DFT (PBE) predicts that hexagonal LaCoSb (space group P6_3/mmc, hexagonal) has a maximum atom-resolved spin moment of 0.830 Bohr magnetons.
r2SCAN meta-GGA predicts that monoclinic GeVN2F2 (space group Pm, monoclinic) has a maximum atom-resolved spin moment of 0.837 Bohr magnetons.
r2SCAN meta-GGA gives tetragonal K2La2V3O10 (space group I4/mmm, tetragonal) a maximum atom-resolved spin moment of 0.980 Bohr magnetons.
PBE+U gives Cd2Cr3O8 (space group P-1) a maximum atom-resolved spin moment of 2.100 Bohr magnetons.